RPBE//rev-vdW-DF2 gives the reaction HCOOH* → COOH* + H* on Ru(10-15) precovered with 8.9 CO per nm² (1.35 nm² cell) (remark: not checked against measurements; the layer rearranges into a higher form than its reference, and a lower one may exist; the search may have missed a lower arrangement of the layer) a reaction energy (each species adsorbed separately) of -0.10 eV.
r2SCAN+rVV10 predicts that the etch step (*AsF)(*F)2InF → the surface without it + InF3(g) (InF3 leaving; once the site has reacted with 3 F2) on InAs(110) at zero adsorbate coverage (1.57 nm² cell) (remark: not checked against measurements) has a reaction energy (to the separated products) of 2.22 eV and a desorption energy of the gaseous product of 2.23 eV.
optB88-vdW//rev-vdW-DF2 predicts that the surface reaction SiICH₃* → CH₃* + SiI* on C54 TiSi₂(131) (Si/Ti termination, a < b < c setting) (remark: not checked against measurements) has a reaction energy (each species adsorbed separately) of -0.24 eV.
ωB97M-V//r2SCAN+rVV10 gives the etch step *TiF3 + HF(g) → *TiF3-F + H (on 1 O), where F is shared with Ti, Sr and Sr (HF splitting its H-F bond; once the site has reacted with 3 HF) on bare tetragonal SrTiO3(001), TiO2-ended (1.21 nm² cell) (remark: not checked against measurements; other bonds change too; the product isn't quite the equation's) a reaction energy (from the separated reactants to the product) of -1.65 eV.
rev-vdW-DF2//r2SCAN+rVV10 gives the etch step (*O)(*Si)(*SiCl)SiCl + Cl(g) → Si-Cl-Si, with the radical bridging the two atoms whose bond has parted (Cl• breaking the Si-Si dimer bond; O inserted in one of its back bonds) on Si(100)-(2×1):Cl with one Cl on each dimer atom (1.18 nm² cell) (remark: not checked against measurements; its electronic state is in doubt; without the halogen atom's spin-orbit coupling) a reaction energy (from the separated reactants to the product) of -1.61 eV.
RPBE//r2SCAN+rVV10 gives the reaction Cl* + AlMe2* → AlMe2Cl (ligand's removal by a reducing agent's fragment; following AlMe2Cl → AlMe2* + Cl*; the grafted Al is bonded to three Rh of the surface) on clean (111) surface of Rh (0.99 nm² cell) (remark: not checked against measurements; its electronic state is in doubt; r2SCAN+rVV10's magnetism here may be an artefact) a reaction energy (to the separated products) of 0.78 eV, a reaction energy (to the adsorbed products, before desorption) of 0.03 eV and a desorption energy of the gaseous product of 0.75 eV.
optB88-vdW//rev-vdW-DF2 gives the reaction Hf(CH3)2* + H* → Hf(CH3)* + CH4* on Si-terminated HfSi(210) (axes b < c < a) (remark: this method puts whole depositions too far uphill) a reaction energy (each species adsorbed separately) of 0.42 eV.
rev-vdW-DF2 predicts that the reaction Al(N(CH3)2)(EtCp)* → Al(EtCp)* + N(CH3)2* on Al-terminated Ni2Al3(10-11) (remark: this method puts whole depositions too far uphill) has a reaction energy (each species adsorbed separately) of -0.05 eV.
r2SCAN on r2SCAN+rVV10 geometries gives the reaction Si-O + H2 → Si-H + H-O of one molecule with one Si-O bond in Zn₂SiO₄ in the amorphous state (mean over 3 typical bonds) (remark: the same calculation in r2SCAN+rVV10 missed its lab check on reaction energies; a learned potential made the glass; the search is unsure in glasses with a metal; reducing the cations instead may be far more favourable; many such bonds gave no path; at some sites the attacked bond doesn't fully break) a reaction energy (from the free gas and the empty glass, negative if favourable) of 1.27 eV.
r2SCAN+rVV10//rev-vdW-DF2 predicts that SiH₂I₂* dissociation to SiHI₂* + H* on the Ti₅Si₃(0001) surface exposing both Si and Ti (remark: not checked against measurements; run without spin, with rev-vdW-DF2's change with spin added; the program warned about an electronic state; an adsorbate has partly split) has a reaction energy (each species adsorbed separately) of -1.42 eV.
PBE0-D3(BJ) on r2SCAN+rVV10 geometries gives the reaction W-O + H2O → W-OH + H-O of one molecule with one W-O bond in WO₃ in the amorphous state (mean over 3 typical bonds) (remark: the same calculation in r2SCAN+rVV10 missed its lab check on reaction energies; a learned potential made the glass; its cells are open ones, with large voids; the search is unsure in glasses with a metal; at some sites the attacked bond doesn't fully break) a reaction energy (from the free gas and the empty glass, negative if favourable) of 0.08 eV.
r2SCAN+rVV10 gives the ligand transfer F* + SiCl4 → Cl* + SiFCl3, which hands Cl to a top Mg atom (originally bonded to 5 F) on MgF₂(110) (1.58 nm² cell) (remark: not checked against measurements; the ligand ends on another atom) a reaction energy (from the separated reactants to the separated products) of -0.19 eV and a desorption energy of the gaseous product of 0.22 eV.